Computed values

| Formula | Symmetry | System | Theory | Result | experiment |
|---|---|---|---|---|---|
| chromia | No. 167 | - | DFT-PBEsol | highest spin moment of any atom 2.522 μ_B | ordered moment = 2.76 μB (corundum, for Cr) |
| Ga<sub>4</sub>P<sub>3</sub>As | No. 38 | 3 GPa | DFT-PBE | directionally averaged hole effective mass (harmonic mean) 0.181 mₑ | - |